We ran HSE06@PBE on Zn6S2Se3Te in P3m1 and found that its calculated band gap is 1.23 eV.
When AuSn8Sb in C222 (biaxially strained by -2.4% in the (001) plane) is calculated with PBE (remark: doubtful: the k-mesh, or the interpolation on it, may be too coarse), the density of states within about 0.2 eV of the Fermi level is 0.518 states/eV per atom.